Calculated properties

amorphous SiO2 slab bearing 4.1 OH per square nanometer of surface, band of the torsion of OH bonded to Si (one mode per cell) at the reacting site after the step O-H* + O-MoOCl3* → (O)2MoOCl2* + HCl (earlier: MoOCl4 binds at O-H and loses Cl as HCl), computational cell 1.5 nm² in area | rev-vdW-DF2 (remark: such values missed their lab check in r2SCAN+rVV10; one small patch, and a learned potential made the glass; the product may have lower forms; less sure, as it couples to atoms that were held) | harmonic vibrational wavenumber ν̃ 466 cm-1
amorphous InGaZnO4 with 6.9 OH per nm², band of the bend of OH bonded to two Zn (the higher in wavenumber of 2 such; one mode per cell) at the reacting site after the step O-H* + MoO2Cl2 → O-MoO2Cl* + HCl, 1.2 nm² cell | PBEsol (remark: such values missed their lab check in r2SCAN+rVV10; one small patch, and a learned potential made the glass; the product may have lower forms) | harmonic vibrational wavenumber ν̃ 802 cm-1